DFT results

Formula	Space group	Theory	Remark	Maximum zone-center phonon frequency (no LO-TO splitting) [cm⁻¹]
Nb3Hg	Pm-3n	HSE06	without LO-TO splitting	189
tetragonal TiIn	P4/mmm	MACE-MPA-0 (machine-learned potential)	without LO-TO splitting	207